Calculated properties

[rev-vdW-DF2] supported Pt_4 cluster on bare MgO(100), most favorable adsorption geometry found, cluster unreacted with the surface (remark: the same calculation in r2SCAN+rVV10 missed its lab check; the program warned about an electronic state): Eb/n relative to isolated gas-phase atoms (positive = bound) = 3.81 eV
[rev-vdW-DF2] reaction MoCl* + H* → Mo* + HCl* on Mo/Si-terminated tetragonal MoSi2(110): d(Mo–Cl) at the transition state for the bond being cleaved = 4.75 Å, d(Cl–H) at the transition state for the incipient bond = 1.33 Å, absolute value of the transition-state imaginary frequency, frozen slab = 36 cm^-1, net Bader charge on the adsorbate in the activated complex = -0.18 e, ZPE correction to Ea,fwd = 0.03 eV
[r²SCAN] amorphous gallium-zinc oxide (1:2 Ga:Zn), O atom (bonded to 2 Ga and 1 Zn; 2.75 Å from the defect) (the higher in coupling of 2 such) at an O vacancy (charge +2; the missing O was bonded to 1 Ga and 2 Zn; nearest metals Zn at 2.1 Å, Ga at 2.5 Å, Zn at 2.5 Å, Ga at 2.6 Å and Ga at 3.7 Å) (remark: such values missed their lab check; a learned potential made the glass): C_Q(¹⁷O) = 5.12 MHz, ηQ = 0.60
[ωB97M-V/SMD//B3LYP-D4] first intermediate in the aqueous cleavage of the Si-Si bond of SiH2F-SiH3 (a cluster model of silicon) by water, 3 further explicit waters, in pure water, associative path; at this point: adduct: Wiberg index of the scissile Si–Si bond to the leaving group = 0.95, IAO atomic charge at the Si centre = 0.93 e, net atomic charge of the leaving Si from IAO population analysis = 0.31 e, Si-O Wiberg bond order (new bond) = 0.46
[transition-state theory on r2SCAN+rVV10] otherwise H-passivated Si(001)-2×1 surface, reaction Si3H8(g) → SiH(SiH3)2* + H* (dissociative adsorption; SiH(SiH3)2 goes to the Ge atom and H to the Si atom) at the two atoms of one dimer (bare Si and bare Ge), 2.36 nm² supercell (remark: this method missed its lab check on barriers): log10 of the number of barrier crossings per second per free site from the gas at 1 Torr, 400 °C = 2.6, log10 of the number of barrier crossings per second per free site from the gas at 1 Torr, 600 °C = 2.2, log10 of the number of barrier crossings per second per free site from the gas at 1 Torr, 800 °C = 2.0, log10 of the number of barrier crossings per second per free site from the gas at 1 Torr, 1000 °C = 1.9, common logarithm of the rate constant in s⁻¹ for the adsorbed reactant to cross the barrier at 400 °C = 10.4, common logarithm of the rate constant in s⁻¹ for the adsorbed reactant to cross the barrier at 600 °C = 10.8
[ωB97M-V//ωB97X-D3(BJ)] gas-phase dissociation GeMe(SiH3)⁻ → Ge(SiH3) + CH3⁻ (remark: not checked against measurements): dissociation energy at 0 K = 3.85 eV
[r²SCAN] a-InGaZnO4 (cooling rate 3 K/ps), In atom (neighbours O at 2.10, 2.12, 2.17, 2.21 and 2.41 Å; nearest metal In at 3.18 Å; 2.02 Å from the defect) at an O vacancy (charge +1; the missing O was bonded to 2 In and 1 Zn; nearest metals Zn at 1.9 Å, In at 2.0 Å, In at 2.0 Å, Ga at 3.3 Å and Zn at 3.6 Å) (remark: not checked against measurements; a learned potential made the glass; this method's Ga and In couplings were 30 to 70% too small in two measured radicals; the isotropic part lacks core polarization; this form is never the stable one in HSE06): ¹¹⁵In isotropic hyperfine coupling constant = 1299 MHz, ¹¹⁵In hyperfine coupling tensor principal component (smallest in magnitude) = 1265 MHz, ¹¹⁵In A-tensor principal value (middle by absolute value) = 1266 MHz, ¹¹⁵In A-tensor principal value (largest by absolute value) = 1366 MHz
[B3LYP-D4/C-PCM] second intermediate in the aqueous cleavage of the Zr-O bond of ZrF3-OZr(OH)3 (a cluster model of ZrO2) by H2O2 (keeping its O-O bond), 3 further explicit waters, etchant at 1 mol/L, a path on which the metal first binds the new group; at this point: with the bond whole and a new group other than water on the metal: d(Zr–O) for the bond to the leaving group = 2.158 Å
[a collision-limit estimate on CCSD(T)//PBE0-D3(BJ)] the gas-phase reaction SiCl3(dmae) → SiCl3 + dmae, dmae: 2-dimethylaminoethoxo (remark: not checked against measurements): maximum possible log10 k∞ at 200 °C, k∞ in s⁻¹ = -35.2, maximum possible log10 k∞ at 300 °C, k∞ in s⁻¹ = -25.4, maximum possible log10 k∞ at 400 °C, k∞ in s⁻¹ = -18.6
[r²SCAN] amorphous Ga-Zn oxide (Ga:Zn = 1:1), O atom (bonded to 1 Ga and 3 Zn; to 1 Ga and 2 Zn without the defect; 3.30 Å from the defect) at interstitial H (charge +1; as a hydroxyl; nearest metals Ga at 2.4 Å, Ga at 2.4 Å, Ga at 2.9 Å, Ga at 3.1 Å and Ga at 3.7 Å) (remark: such values missed their lab check; a learned potential made the glass; the sign means little, as η is near 1): C_Q(¹⁷O) = 3.03 MHz, ηQ = 0.97
[transition-state theory on ωB97M-V//r2SCAN+rVV10] m-HfO2(-111) surface with mixed hydroxylation, 2.3 bridging and 2.3 terminal OH per nm², reaction O-H* + Si(nPr)(OMe)3 → O-Si(nPr)(OMe)2* + MeOH (first ligand exchange), 1.31 nm² supercell (remark: r2SCAN+rVV10 missed its lab check on barriers; a lower path may exist): common logarithm of the rate constant in s⁻¹ for the adsorbed reactant to cross the barrier at 100 °C = 3.7, common logarithm of the rate constant in s⁻¹ for the adsorbed reactant to cross the barrier at 200 °C = 5.7, common logarithm of the rate constant in s⁻¹ for the adsorbed reactant to cross the barrier at 300 °C = 7.1, common logarithm of the rate constant in s⁻¹ for the adsorbed reactant to cross the barrier at 400 °C = 8.0
[HSE06] baddeleyite (zirconium dioxide), La-on-Zr substitution, charge +1, spin 1, about C1 symmetry, nucleus: Zr with 7 O at 2.05 to 2.21 Å, 2.05 Å from the atom with the most spin (remark: a lower, rearranged state exists; the isotropic part is numerically unsure by about 3 MHz; the isotropic part lacks core polarization): isotropic ⁹¹Zr HFCC = 6.89 MHz
[HSE06] (Ca, Ti)-codoped w-GaN with Ca on 16.7% and Ti on 16.7% of cation sites, unstressed, disorder represented by a single Ga32Ca8Ti8N48 quasirandom cell (remark: the same calculation in r2SCAN+rVV10 missed its lab check): ordinary component of the high-frequency dielectric tensor, E ⊥ c = 5.54, electronic dielectric constant along [0001] = 5.65
[r2SCAN+rVV10] (Zn, W)-codoped w-GaN with Zn on 6.25% and W on 2.08% of cation sites, stress-free, Ga44Zn3WN48 SQS supercell, one configuration, monodomain (remark: not checked against measurements): elastic constant C11 = 348 GPa, elastic constant C12 = 135 GPa, elastic constant C13 = 98 GPa, elastic constant C33 = 374 GPa, elastic constant C44 = 91 GPa
[rev-vdW-DF2] reaction H2* + Br* → HBr* + H* on Al-terminated γ-TiAl(110) (remark: not checked against measurements): energy change of the surface reaction, each species adsorbed on its own = 0.63 eV
[ωB97X-D3(BJ)] gaseous SiF2Br2⁻, doublet, anion of: dibromodifluorosilane: Hirshfeld atomic charge of Si = 0.22 e, Hirshfeld charge q(F) per atom = -0.24 e, Hirshfeld charge q(Br) per atom = -0.37 e, Hirshfeld spin population ρ_spin(Si) = 0.51, Hirshfeld Nα − Nβ for each F atom = 0.02, Hirshfeld Nα − Nβ for each Br atom = 0.22